compound, space group, system, method, remark, result
Ru2B3, P63/mmc, +3.38% shear strain between [11-20] and [0001], r2SCAN meta-GGA, -, average nearest-neighbor distance 2.027 Å; minimum first-shell coordination distance d_min of Ru 2.157 Å; d_max from Ru to its first coordination shell 2.226 Å
LiNaO6Ta2, Amm2, -, DFT (PBEsol), -, theoretical density 6.588 g/cm^3; average nearest-neighbor distance 1.983 Å; cell parameter a 7.848 Å; cell length b 5.537 Å; lattice parameter c 5.660 Å; average distance from the Li site to its 12 nearest neighbors 2.768 Å
Ca3AlO4F, I4/mcm, -, HSE06 hybrid DFT, -, calculated bandgap energy 6.4 eV
GaInNa2Te4, Pmm2, -, SevenNet-l3i5 (machine-learned potential), -, average volume per atom 38 Å³/atom
Nb2Ta6Ti, P-3m1, -, SCAN+rVV10, -, DOS near EF (about ±0.2 eV) 1.308 states/eV per atom
B2Co2Y, I4/mmm, -, HSE06 hybrid DFT, -, calculated bandgap energy 0.0 eV
Cu9GeZn2, P4/mmm, -, DFT (PBEsol), -, bulk elastic modulus 152 GPa
C14H12N2O4, P-1, at 1.5 GPa, HSE06+D3(BJ), doubtful: the cell's symmetry or starting geometry may have kept it from a lower structure, "calculated direct gap Eg,dir 3.826 eV; directionally averaged hole effective mass (harmonic mean) 2.433 m_e"
NbO4Sc, Cmmm, "ε_[100] = +1.6%, uniaxial", SevenNet-l3i5 (machine-learned potential), -, strain energy 3.954 meV/atom; uniaxial stress σ (positive in tension) 6.323 GPa
Cu3FeMg2, R-3m, -, EAM (force field), not the ground state; without LO-TO splitting, highest Γ-point phonon frequency 288 cm⁻¹
HfS10Ti4, P-3m1, "(0001) biaxial strain, ε = +3%", HSE06+D3(BJ), -, calculated bandgap energy 0.9 eV
TiSnPtS6, P3m1, +1.6% biaxial strain in the (0001) plane, TASK, -, calculated bandgap energy 0.6 eV